{"compound": "Pd₆Cu₅Ge(010)", "space_group": "Cmmm", "system": "thickness t = 18.9 Å", "method": "r2SCAN", "surface energy [J/m2]": 1.62}
{"compound": "Ti₆Ga₂P", "space_group": "P6̄2m", "system": "Al at the Ga position, 1/6 substitution", "method": "PBEsol", "substitution energy [eV]": 0.59}